Computed values

Compound & System & Method & Wiberg index W_Ti–F & Smallest Ti–O(hydroxide) Wiberg bond index (WBI) & WBI_max(Ti–OH) & Titanium–water Wiberg bond order (WBO) \\
\hline
aqueous [TiF(OH)3(H2O)2]⁻ & distorted octahedral, doublet & ωB97M-V/SMD//B3LYP-D4 with no outer waters & 0.54 & 0.63 & 0.64 & 0.18 \\